Simulation summary

Compound & Space group & Functional & Theoretical minimum direct energy gap [eV] \\
\hline
ULa$_6$O$_{12}$ & R$\bar{3}$ & DFT-HSE06 & 3.76 \\